Computed values

Formula; Symmetry; Theory; Result
rhombohedral La3Se6Y; R-3, No. 148; DFT-HSE06; "calculated minimum vertical gap between the valence and conduction bands 3.23 eV; calculated band gap including spin-orbit coupling 3.07 eV; calculated lowest direct energy gap with spin–orbit effects 3.10 eV"
tetragonal AgBiO8W2; I-4, No. 82; DFT-HSE06; "calculated minimum vertical gap between the valence and conduction bands 4.00 eV; calculated band gap including spin-orbit coupling 3.22 eV; calculated lowest direct energy gap with spin–orbit effects 3.32 eV"
trigonal AlBaHSi; P3m1, No. 156; DFT-HSE06; "calculated minimum vertical gap between the valence and conduction bands 1.64 eV; calculated band gap including spin-orbit coupling 1.18 eV"
triclinic C14H6Ag2N2O10U; P-1, No. 2; DFT-HSE06; "calculated minimum vertical gap between the valence and conduction bands 3.51 eV; calculated band gap including spin-orbit coupling 3.27 eV; calculated lowest direct energy gap with spin–orbit effects 3.28 eV"
hexagonal Br3CoFr; P63/mmc, No. 194; DFT-HSE06; "calculated minimum vertical gap between the valence and conduction bands 3.85 eV; calculated band gap including spin-orbit coupling 3.72 eV"
cubic Ba2InO6Sb; Fm-3m, No. 225; GW (G0W0 from r2SCAN); "calculated minimum vertical gap between the valence and conduction bands 3.09 eV; quasiparticle weight at the valence band maximum 0.77; Z_CBM 0.84; calculated band gap including spin-orbit coupling 3.09 eV; calculated lowest direct energy gap with spin–orbit effects 3.09 eV"
monoclinic As2CuO7Sr; P21/c, No. 14; DFT-HSE06; calculated minimum vertical gap between the valence and conduction bands 4.35 eV
C10H18N2O7Zn; P-1; DFT-HSE06; "calculated minimum vertical gap between the valence and conduction bands 4.81 eV; calculated band gap including spin-orbit coupling 4.81 eV"
monoclinic Ca2Cl8KMn; P2/m, No. 10; DFT-HSE06; calculated minimum vertical gap between the valence and conduction bands 2.15 eV
Li5PaO5; C2/m; DFT-HSE06; "calculated minimum vertical gap between the valence and conduction bands 5.13 eV; calculated band gap including spin-orbit coupling 4.70 eV; calculated lowest direct energy gap with spin–orbit effects 4.72 eV"
Rb5TlCl6; C2/m; DFT-HSE06; "calculated minimum vertical gap between the valence and conduction bands 5.56 eV; calculated band gap including spin-orbit coupling 5.18 eV; calculated lowest direct energy gap with spin–orbit effects 5.18 eV"
orthorhombic Ba6Mn5O16; Cmce, No. 64; DFT-HSE06; calculated minimum vertical gap between the valence and conduction bands 3.71 eV